Crystal & Symmetry & Case & Functional & Remark & Surface energy [J/m^2] \\
\hline
LaNdWO6 & I41cd, No. 110 & (114) surface & r2SCAN & - & 0.8 \\
Sc2AsP & P63/mmc & (11-28) surface & r2SCAN & - & 1.2 \\
trigonal Zr$_{6}$Ni$_{7}$Sn$_{6}$ (01-14) & #156 & without spin polarization & r2SCAN & - & 1.9 \\
CaCr6Te13O36 & P3 & (0001) surface & r2SCAN & may be polar & 0.4 \\
triclinic Y$_{11}$AgNb$_{3}$ReO$_{28}$ (01-1) & #1 & - & r2SCAN & - & 0.8 \\
pyrochlore Pb$_{2}$Gd$_{2}$O$_{7}$ (111) & - & - & r2SCAN & may be polar & 1.0 \\
monoclinic Sc$_{2}$Fe$_{2}$RuAl (010) & #12 & - & r2SCAN & - & 1.9 \\
trigonal Rb$_{2}$TiF$_{6}$ (rubidium hexafluorotitanate) & #164 & (10-11) surface & r2SCAN+U+rVV10 & - & 0.3 \\
Li6TlSn8Br24 & C2 & (110) surface & r2SCAN & perhaps lowered by a distortion & 0.1 \\
tetragonal Sc$_{4}$ZrN$_{5}$ (110) & #139 & - & PBEsol & - & 1.4 \\
V3Mn5Si16 & C2/m & (100) surface & r2SCAN & - & 1.7 \\
In9AlSb2As8 & P-4 & (312) surface & r2SCAN+rVV10 & - & 0.7 \\
rhombohedral ordered CuSe$_{0.5}$S$_{0.5}$ (0001) & #160 & - & r2SCAN & - & 0.1 \\
monoclinic CaBAsO$_{5}$ (10-2) & #14 & - & r2SCAN & - & 0.4 \\
monoclinic Cu$_{2}$SiSe$_{2}$S (13-3) & #9 & - & r2SCAN & may be polar & 0.4 \\
cubic Cu$_{2}$NiAl (110) & #216 & without spin polarization & r2SCAN & - & 1.8 \\